{"formula": "BiZnO2F", "sg": "P4mm, #99", "xc": "r²SCAN", "computed band gap volume deformation potential [eV]": 2.59, "computed direct band gap deformation potential ∂E_g,dir/∂ln V [eV]": 0.74}
{"formula": "Zr3Ir2CuZn2Al", "sg": "Amm2, #38", "xc": "r²SCAN", "mean Bader basin volume V_Bader of Zr [Å³]": 13.6, "mean Bader basin volume V_Bader of Ir [Å³]": 25.6, "mean Bader basin volume V_Bader of Cu [Å³]": 18.8, "mean Bader basin volume V_Bader of Zn [Å³]": 15.4, "mean Bader basin volume V_Bader of Al [Å³]": 9.8}
{"formula": "Zn2RhO4", "sg": "P4_122, #91", "xc": "r²SCAN", "mean Bader basin volume V_Bader of Zn [Å³]": 9.7, "mean Bader basin volume V_Bader of Rh [Å³]": 10.7, "mean Bader basin volume V_Bader of O [Å³]": 11.5}
{"formula": "Ca3Ga2N4", "sg": "C2/c, #15", "xc": "r2SCAN shifted to the HSE06 gap", "principal refractive index at 589 nm (39° from a)": 2.37, "RI at 589 nm (40° from the c axis)": 2.42, "refractive index n along [010] at λ = 589 nm": 2.45}
{"formula": "Mn2FeAl", "sg": "Pmmm, #47", "xc": "r²SCAN", "hyperbolic window width [eV]": 0.00, "average interband ε₂ between 800 and 2500 nm": 46}
{"formula": "LaSc3Al4", "sg": "Pmma", "xc": "r²SCAN", "average Bader charge of La [e]": 0.88, "average Bader charge of Sc [e]": 1.29, "average Bader charge of Al [e]": -1.19}
{"formula": "CaNiRhP2", "sg": "I-4m2, #119", "xc": "r²SCAN", "bulk elastic modulus [GPa]": 134}
{"formula": "BaYGa2", "sg": "P4/mmm, #123", "xc": "r²SCAN", "E_f [eV per atom]": -0.53}